{"formula": "bare Ru(0001)", "case": "RuO4 adsorbed on a full inhibitor layer of butanal (bound by butanal → C4H7O* + ½ H2; 3.8 per nm²), less one molecule per cell,, 1.57 nm² cell", "xc": "r²SCAN+rVV10", "shortest distance from the molecule's O to the surface's Ru [angstrom]": 1.91, "z(Ru, precursor) − z(top heavy atom, undisturbed layer) [angstrom]": -1.6, "net Bader charge of the adsorbed molecule [e]": -1.44}